Calculated properties

gaseous CoI(CO)2, name: dicarbonyliodocobalt by PBE0-D3(BJ)//ωB97X-D3(BJ) (remark: not checked against measurements; a ground state's spin is unsure) => IP_ad 8.45 eV
gaseous CH2CH2CH2CH2CH2CH2SH by ωB97M-V//ωB97X-D3(BJ) (remark: not checked against measurements) => adiabatic ionisation energy to the rearranged cation 5.33 eV
gaseous HfF3(CO), name: carbonyltrifluorohafnium by ωB97M-V//ωB97X-D3(BJ) (remark: not checked against measurements) => IP_ad 7.18 eV
gaseous MoSCl4, name: tetrachlorosulfidomolybdenum by B2GP-PLYP-D3(BJ)//ωB97X-D3(BJ) (remark: not checked against measurements) => adiabatic ionisation energy to the rearranged cation 9.50 eV, vertical electron affinity 3.50 eV, adiabatic electron affinity 3.79 eV, first VDE of the corresponding monoanion 3.81 eV
gaseous ZrCl(OH), name: chloro(hydroxo)zirconium by CCSD(T)//ωB97X-D3(BJ) (remark: not checked against measurements; a ground state's spin is unsure) => IP_ad 6.72 eV, vertical electron affinity 1.04 eV, adiabatic electron affinity 1.15 eV
gaseous Et2S2, name: diethyl disulfide by r2SCAN-D4//ωB97X-D3(BJ) => IP_ad 7.60 eV
gaseous TiF3(thf), name: trifluoro(tetrahydrofuran)titanium by ωB97M-V//ωB97X-D3(BJ) (remark: not checked against measurements) => IP_ad 6.83 eV
gaseous Al(tBu)2, name: bis(tert-butyl)aluminium by PBE0-D3(BJ)//ωB97X-D3(BJ) => IP_ad 5.86 eV
gaseous GeCl2(OiPr), name: dichloro(isopropoxo)germanium by ωB97M-V//ωB97X-D3(BJ) (remark: not checked against measurements; the ion is at best metastable) => IP_ad 7.83 eV
gaseous AlMe2Cl, name: chlorodimethylaluminium (DMAC) by r2SCAN-D4//ωB97X-D3(BJ) => IP_ad 9.24 eV
gaseous SbMe(SMe), name: (methanethiolato)(methyl)antimony by ωB97M-V//ωB97X-D3(BJ) (remark: not checked against measurements) => IP_ad 7.03 eV
gaseous RuF3, name: ruthenium trifluoride by B2GP-PLYP-D3(BJ)//ωB97X-D3(BJ) (remark: not checked against measurements; a ground state's spin is unsure) => IP_ad 10.59 eV
gaseous NCO, name: the neutral radical of the isocyanato ligand by r2SCAN-D4//ωB97X-D3(BJ) => IP_ad 11.73 eV
gaseous NH2Br, name: bromoamine by PBE0-D3(BJ)//ωB97X-D3(BJ) (remark: not checked against measurements) => IP_ad 9.23 eV, adiabatic EA (anion relaxes to weakly associated fragments) 1.55 eV, VDE of the anion (dissociated into weakly bound fragments) 3.67 eV
gaseous SiH2I, name: iodosilyl radical by B2GP-PLYP-D3(BJ)//ωB97X-D3(BJ) => IP_ad 7.57 eV
gaseous Sn(CH2Ph)Cl2, name: (benzyl)dichlorotin by ωB97M-V//ωB97X-D3(BJ) (remark: not checked against measurements) => IP_ad 7.49 eV
gaseous CCl2Br2, name: dibromodichloromethane by r2SCAN-D4//ωB97X-D3(BJ) (remark: not checked against measurements; the ion is at best metastable) => adiabatic ionisation energy to the rearranged cation 9.90 eV
gaseous CHF2CFCH2F by ωB97M-V//ωB97X-D3(BJ) (remark: not checked against measurements) => IP_ad 8.62 eV
gaseous Ti(NMe2)4, name: tetrakis(dimethylamido)titanium (TDMAT) by B2GP-PLYP-D3(BJ)//ωB97X-D3(BJ) (remark: not checked against measurements) => IP_ad 6.71 eV, adiabatic electron affinity 0.12 eV, first VDE of the corresponding monoanion 0.59 eV
gaseous Al(iBu)3, name: triisobutylaluminium (TIBA) by r2SCAN-D4//ωB97X-D3(BJ) => IP_ad 7.63 eV
gaseous Co(N2), name: (dinitrogen)cobalt by ωB97M-V//ωB97X-D3(BJ) (remark: not checked against measurements; a ground state's spin is unsure; spin-contaminated) => IP_ad 6.50 eV
gaseous Sn(O)Me, name: methyloxotin by ωB97M-V//ωB97X-D3(BJ) (remark: not checked against measurements) => adiabatic ionisation energy to the rearranged cation 5.26 eV, vertical electron affinity 2.12 eV, adiabatic electron affinity 2.23 eV, first VDE of the corresponding monoanion 2.26 eV
gaseous GeOF2, name: difluorooxogermanium by ωB97M-V//ωB97X-D3(BJ) (remark: not checked against measurements) => IP_ad 11.38 eV, vertical electron affinity 1.09 eV, adiabatic electron affinity 2.53 eV, first VDE of the corresponding monoanion 3.75 eV
gaseous CoCl2(C2H4), name: dichloro(ethylene)cobalt by B2GP-PLYP-D3(BJ)//ωB97X-D3(BJ) (remark: not checked against measurements; a ground state's spin is unsure) => IP_ad 9.41 eV